Formula	System	Method	Strain-induced change in total energy [meV per atom]	Average in-plane normal stress (+ tensile, − compressive) [GPa]
zinc-blende GaAs	under biaxial strain of +0.75% in the (110) plane	PBEsol+D3(BJ)	1.019	1.271